Computed values

At the ωB97M-V/SMD//B3LYP-D4 level, the first intermediate (INT1) of the NH$_2$O⁻-induced Si-Si bond cleavage in Si(SiH$_3$)$_2$F-SiH$_3$ (silicon cluster model) in water (3 further explicit waters, etchant at 1 mol/L, associative path; at this point: adduct) shows a WBI(Si–Si_leaving) of 0.97, an IAO charge on the central Si atom of 0.53 e, an IAO partial charge of the leaving silicon atom of 0.40 e and a Wiberg bond index of the newly formed Si–O bond of 0.62. At the ωB97M-V/SMD//B3LYP-D4 level, the second intermediate in the aqueous cleavage of the Si-H bond of Si(CH3)3-H (a cluster model of hydrogen-rich SiC or SiCO) by OH⁻ (3 further explicit waters, etchant at 1 mol/L, associative path; at this point: with the bond broken and a new group on the center) shows an IAO charge on the central Si atom of 1.58 e, an IAO partial charge of the leaving hydrogen atom of -0.54 e and a Wiberg bond index of the newly formed Si–O bond of 0.75. At the r²SCAN level, the In-vacancy pair (In$_{Zn}$–v$_{O}$) in wurtzite ZnO (total magnetization (μB): 0 for q = +3, 1 for q = +2, metastable minimum for q = +3) (remark: one charge is never the lowest (negative U); the pair isn't bound at some charges; one charge would lose its carrier to a band; such values missed their lab check) shows a structural relaxation energy of the q = +3 state from the atomic positions of the q = +2 state of 0.64 eV, a S (q = +3, from the q = +2 geometry) of 51, an effective vibrational energy ħΩ of the charge +3 state along the +3/+2 configuration coordinate of 9 meV, a structural relaxation energy of the q = +2 state from the atomic positions of the q = +3 state of 1.11 eV, a S (q = +2, from the q = +3 geometry) of 68 and an effective vibrational energy ħΩ of the charge +2 state along the +3/+2 configuration coordinate of 14 meV. According to HSE06, the Nb-H pair (Nb$_{Hf}$–H$_{i}$) in baddeleyite-type HfO$_2$ (total magnetization (μB): 1 for q = +1, 0 for q = 0, metastable minimum for q = +1) (remark: a lower electronic state was found; one vibration describes it poorly; the host also self-traps holes; such barriers missed their lab check, and real ones can be far lower) has a hole capture barrier E$_b$ (classical, CCD, initial charge state q = 0) of 0.21 eV and a Marcus activation energy for hole capture by the defect in charge state 0 of 0.08 eV. According to HISS + one-dimensional multiphonon theory with HSE06 coupling, the Ti-vacancy pair (Ti$_{Si}$–v$_{Si}$) in 4H-SiC (Si h site and Si k site, spin polarization 2 μB at q=0, 3 μB at q=-1, metastable atomic arrangement at q=0) (remark: the same atoms are lower as another defect; may be a broken-symmetry spin state; the spin is unsure; the pair isn't bound at some charges; other routes probably dominate; such values missed their lab check badly, and real capture can be far faster) has a hole capture cross section by direct multiphonon emission at room temperature for the defect in charge state -1 of 5.4e-20 cm². According to DD-PBE0 on HSE06 geometries, the B-B pair (B$_{Mg}$–B$_{Mg}$) in periclase (MgO) (charge -1, spin 1/2, about C2v symmetry, nucleus: O with 1 B at 1.44 Å and 4 Mg at 1.97 to 2.23 Å, 1.44 Å from the atom with the most spin, mean of 2 alike) has an isotropic hyperfine parameter a for ¹⁷O of -3.73 MHz, an electron–nuclear dipolar coupling constant T for ¹⁷O (A∥ = A$_{iso}$ + 2T) of -7.35 MHz, a ¹⁷O C$_Q$ of -4.49 MHz and an atomic spin population (Voronoi partitioning) of 0.038 electrons. At the optB86b-vdW level, a bilayer of SnSSe (Se-Sn-S from the bottom) on GaSe in AbbA CaB stacking (sites lettered from the bottom, anions in capitals, strained to a common lattice) (remark: not checked against measurements; sensitive to the choice of valence shells) shows a total energy with respect to AbbA BcA stacking of 3.45 meV per unit cell and an interlayer gap Δz between the interfacial atomic planes of 3.151 Å. At the r²SCAN level, a substitutional Sc impurity at the Y site in C-type Y$_2$O$_3$ (charge 0, on the Y site with 6 O at 2.28 Å, atom: O with 1 Sc at 2.18 Å and 3 Y at 2.26 to 2.33 Å, 2.2 Å from the defect) shows a net Bader charge on O in the ground state of -1.45 e and a defect-induced change in the Bader charge on oxygen of 0.02 e. At the r²SCAN level, S on Zn's site in zinc-blende ZnS [F-43m] (net spin 1 μB at charge +1 and 0 μB at charge 0) shows a ΔQ in the one-dimensional configuration coordinate diagram (+1/0) of 5.30 amu^½ Å and a ΔR$_{max}$ between charge states +1 and 0 of 0.65 Å. According to rev-vdW-DF2, the band of the symmetric B-H stretch of BH2 bonded to Si (one mode per cell) at the reacting site after the step BH3(g) → BH2* + H* (at two neighbouring top atoms (bare Si and bare Si)) on Si(111) with adsorbed H covering the rest of the surface (lateral cell size 1.2 nm²) (remark: not checked against measurements; the product may have lower forms) has an IR band intensity per simulation cell (electric field along the surface normal) of 26 km/mol. At the r²SCAN level, the 18 Ga atoms in indium gallium oxide (amorphous, 3 In per 1 Ga) (melt-quench model no. 5, without defects) (remark: not checked against measurements; a learned potential made the glass) shows an average initial-state Ga 1s binding energy shift of the 9 atoms coordinated by 4 O, relative to the average over all Ga atoms of 0.02 eV and an average initial-state Ga 1s binding energy shift of the 7 atoms coordinated by 5 O, relative to the average over all Ga atoms of -0.05 eV. At the TASK on r2SCAN+rVV10 geometries level, 2H-MoSe$_2$:Tc (P63/mmc, [Tc] = 6.7×10²⁰ cm⁻³, 4.17% of Mo sites) (bulk van der Waals crystal, ordered neutral dopants, lattice fixed at undoped-host r2SCAN+rVV10 values, mm2 (C2v) site, without spin-orbit coupling) (remark: not checked against measurements; another form is close in energy, and other methods may prefer it) shows a calculated band centre of the majority-spin Tc d impurity band in the band gap above the VBM of 0.75 eV, a calculated bottom edge of the Tc d level (majority spin) in the gap relative to the VBM of 0.60 eV, a calculated upper edge of the majority-spin technetium d level in the band gap above the valence-band maximum of 0.82 eV, a filling of the majority-spin technetium d level in the gap of 100 % and a localization on Tc of the majority-spin Tc d level in the gap of 29 %. According to DD-PBE0 on HSE06 geometries, the La-W pair (La$_{Zr}$–W$_{Hf}$) in ordered Hf$_{0.5}$Zr$_{0.5}$O$_2$ [Pc] (polar orthorhombic phase, Hf and Zr in alternate (001) planes, charge -3, spin 1, about C1 symmetry, nucleus: O with 2 Zr at 2.00 to 2.10 Å and 1 W at 2.07 Å, 2.07 Å from the atom with the most spin) has an isotropic hyperfine parameter a for ¹⁷O of -3.73 MHz, an electron–nuclear dipolar coupling constant T for ¹⁷O (A∥ = A$_{iso}$ + 2T) of 2.69 MHz and an atomic spin population (Voronoi partitioning) of 0.074 electrons. According to r²SCAN, an O atom (bonded to 3 Ga at 1.82 to 1.93 Å) (the lower in coupling of 2 such) in amorphous Ga2O3 (defect-free, quenched sample 7) (remark: such values missed their lab check; a learned potential made the glass) has a ¹⁷O quadrupolar coupling constant C_Q of 3.55 MHz and an EFG tensor asymmetry of 0.56. According to r2SCAN+rVV10, the band of the Al-O stretch of OH bonded to two Al (one mode per cell) at the reacting site after the step O-H* + SiMe2(NMe2)2 → O-SiMe2(NMe2)* + HNMe2 on hydroxylated α-Al2O3(0001), with 15.3 bridging OH per nm² (1.4 nm² cell) (remark: the product may have lower forms) has a mean length of the bonds involved in the stretch of 1.812 Å and a Cartesian interatomic force constant along the bond of 11.2 eV/Å². According to optB88-vdW//rev-vdW-DF2, the reaction Ti(CH3CH(CH3)O)4* → Ti(CH3CH(CH3)O)3* + CH3CH(CH3)O* on Si-terminated C54-TiSi2(111) precovered with 13.2 H per nm² (1.82 nm² cell) (remark: the same calculation in rev-vdW-DF2 missed its lab check on clean surfaces' barriers; the layer has a lower arrangement that the search missed; the saddle has no imaginary mode on a rigid slab; the surface itself rearranges; the search may have missed a lower arrangement of the layer; may include a further rebuilding of the surface; it binds differently on the clean surface) has a ΔE$_{TS}$ relative to the clean surface (gas-phase reference for both) of -0.13 eV. At the PBEsol level, the band of the Si-O stretch of OH bonded to Hf and Si (mixed with the torsion of OH bonded to Si; 2 modes per cell) at the reacting site before the step Hf-O-H* + ZrCl4 → Hf-O-ZrCl3* + HCl (earlier: HfCl4 binds at O-H and loses Cl as HCl, then H2O replaces the grafted group's Cl with OH, releasing HCl (three times)) on Q³ α-cristobalite SiO$_2$(101) surface (4.9 SiOH nm⁻²) (lateral cell size 1.6 nm²) (remark: such values missed their lab check in r2SCAN+rVV10) shows an intensity-weighted mean harmonic frequency of 839 cm⁻¹. At the LAK on r2SCAN geometries level, germanium-doped cubic BN (space group F-43m), 1.56% N-site substitution, 1.3×10²¹ cm⁻³ (non-SOC calculation, ordered array of charge-neutral dopants, undoped r2SCAN cell parameters, dopant point group 3m) (remark: not checked against measurements) shows a calculated intrinsic band gap of the host material of 5.527 eV. At the rev-vdW-DF2 level, an ordered monolayer of the thiol C12H26S (R-SH → RS* + ½ H2, R = dodecyl) on bare Ru(10-10) (4.36 molecules per nm², 1 per cell) (remark: not checked against measurements) shows an energy of reaction per attached molecule starting from the unfunctionalised substrate and the gas (negative if downhill) of -3.35 eV, a ΔE$_{rxn}$ per unit area (vs uncoated surface + gas, negative if exothermic) of -14.6 eV/nm² and a work function of the surface without the monolayer of 5.04 eV. At the r2SCAN+rVV10 level, initially clean Nb(110) after adsorption of 9.8 H atoms per nm² (lateral cell area of 0.92 nm²) (remark: from a provisional projection) shows an arithmetic mean of the H-Nb ICOHP over added H atoms bonded to 3 Nb of -1.67 eV and an ICOBI-derived mean bond order of H–Nb bonds formed by added H having 3 Nb in the first coordination shell of 0.25. At the HSE06 on r2SCAN geometries level, an O atom (bonded to 1 Ga and 2 Zn; 3.54 Å from the defect) at interstitial H (charge +1; as a hydroxyl; nearest metals Zn at 2.4 Å, Ga at 2.4 Å, Zn at 2.5 Å, Zn at 2.7 Å and Ga at 2.9 Å) in gallium zinc oxide (amorphous, 1 Ga per 2 Zn) (remark: such values missed their lab check; a learned potential made the glass) shows a ¹⁷O quadrupolar coupling constant C_Q of 4.78 MHz. At the r2SCAN+rVV10 level, Pca21-phase HfO$_2$ doped with 3.12% Al and 3.12% Y (cation-site basis) and containing 1.56% compensating O vacancies (O-site basis) (at zero stress, one Hf$_{30}$AlYO$_{63}$ SQS realization, spatially uniform switching, roles of polar and spacer layers exchanged) (remark: not checked against measurements) shows an energy offset of the reversed-polarization state from the starting state, without dopant migration of 20.6 meV per formula unit and a half the switched polarization along c of 47.6 μC cm⁻². According to r²SCAN, In at the Σ13 (510)[001] STGB in bcc Mo (solute swapped for a Mo atom 2.2 Å from the plane of the boundary, one per 0.76 nm² of boundary area) (remark: this method missed its lab check) has a segregation energy ΔE$_{seg}$ from a bulk Mo substitutional site (negative if bound) of -0.63 eV. According to DD-RSH-CAM, a substitutional Ag impurity at the Ca site in cubic CaF$_2$ [Fm-3m] (remark: this charge state isn't settled) has a nearest-neighbor Ag-F distance (charge state +3) of 1.83 Å, a Δr(Ag) from the lattice site, q = +3 of 0.00 Å, a nearest-neighbor Ag-F distance (charge state +2) of 2.11 Å, a Δr(Ag) from the lattice site, q = +2 of 0.00 Å, a nearest-neighbor Ag-F distance (charge state +1) of 2.07 Å and a Δr(Ag) from the lattice site, q = +1 of 0.00 Å. At the DD-PBE0 level, H_i in a-In-Ge-O (In:Ge = 5:1) (sample average, E$_F$ set to the CBM, μ = ½E(H$_2$)) (remark: a learned potential made the glass; the activation energy is too high, to judge by measurements on In-Ga-Zn oxides) shows an E$_f$ + E$_m$ (lowest formation energy, long-range migration barrier), q = +1 of 0.11 eV. According to rev-vdW-DF2, H* on Si-terminated NbSi$_2$(10-12) with N preadsorbed at a coverage of 5.9 nm⁻² (simulation cell of 1.53 nm² in the surface plane) (remark: the surface itself rearranges; the layer has a lower arrangement that the search missed) has an adsorbate net charge from Bader charge analysis of -0.61 e, an adsorption-induced work function change of -0.03 eV and an upper end of the adsorbate's harmonic vibrational spectrum of 1820 cm⁻¹. At the r²SCAN level, interstitial hydrogen near the interface of a HfO$_2$ layer on Ga-terminated GaAs(001) (2.5 Å into the GaAs from interface 2, the lower cation-terminated (001) face of GaAs against HfO2, bonded to 1 As at charge +1, bonded to 1 Ga at charge -1) (remark: one site in one model; a metastable level in HSE06; the same calculation in HSE06 missed its lab check) shows a thermodynamic charge transition level ε(0/-1) referenced to the GaAs valence band maximum of 0.11 eV. According to HSE06, interstitial H close to the interfaces between SiO$_2$ and both polar basal faces of 4H-SiC (model 3) (0.1 Å into the amorphous SiO2 from interface 2, the C face, (000-1), of 4H-SiC against SiO2, bonded to 1 C at charge +1, bonded to 1 Si at charge -1, Fermi level at the VBM of 4H-SiC, against H2 molecules) (remark: one site in one model; not checked against measurements) has an E$_{form}$(q = +1) of -0.77 eV and an E$_{form}$(q = 0) of 2.27 eV. According to ωB97M-V/SMD//B3LYP-D4 with 12 explicit outer waters, the aqueous equilibrium [Au(C2H7NO)(H2O)3]³⁺ ⇌ [Au(C2H6NO)(H2O)2]²⁺ + H2O + H⁺ (ligand, in any protonation state: ethanolamine) (remark: this method missed its lab check; the method's mean absolute error on like measurements is 1.6 log units) has a pKa value at 25 °C of -5.4 and a standard Gibbs energy of reaction (Δ$_r$G°) at 25 °C of -30.6 kJ/mol. At the transition-state theory on r2SCAN+rVV10 level, a lone Ti adatom on W-terminated WC(0001) with nothing else adsorbed (remark: this method missed its lab check on barriers; only a scale, as the barrier is under 3 kT) shows a hopping rate per path in the easiest direction at 400 °C of 1.2e+11 s⁻¹. According to r2SCAN+rVV10, a neutral Sn atom on Ge's site in clean Ge(001)-2×1, strained by −3.0% in its plane (1.20 nm² cell) (remark: this method missed its lab check; includes a rearrangement of the surface) has an E(layer 3, under a dimer row) − E(layer 9) of -0.21 eV and a layer-9-to-layer-4 segregation energy, beneath-dimer-row position, negative values favour segregation of 0.01 eV. At the LDA level, tetragonal (P42/nmc) ZrO2 with Sn on 6.25% of the cation sites (clamped to the polar phase's (111) plane at 0% biaxial strain, in its own lowest orientation, one quasi-random Zr30Sn2O64 cell) (remark: not checked against measurements) shows an average ion-clamped dielectric constant ε$_∞$ of 5.55.